Simulation summary

DFT-LDA predicts that a single GeS sheet adopting the SnS crystal structure (in a form with no polar shift, on the polar form's lattice) (remark: not checked against measurements) has an energy difference ΔE relative to the polar phase of 80.82 meV per 4-atom cell.
r²SCAN predicts that 1L-SnS (SnS-type) (at +1% biaxial strain, in a form with the cell's two metals shifted opposite ways, on the polar form's lattice) (remark: not checked against measurements) has an energy difference ΔE relative to the polar phase of 104.14 meV per 4-atom cell.
DFT-LDA predicts that a single GeSe sheet adopting the SnS crystal structure (+2% biaxial strain, nonpolar reference structure in the polar cell) (remark: not checked against measurements) has an energy difference ΔE relative to the polar phase of 56.95 meV per 4-atom cell.
r2SCAN+rVV10 predicts that a single SnSe sheet adopting the SnS crystal structure (at +2% strain along the armchair axis with the other axis held, in a form with no polar shift, on the polar form's lattice) (remark: not checked against measurements) has an energy difference ΔE relative to the polar phase of 124.61 meV per 4-atom cell.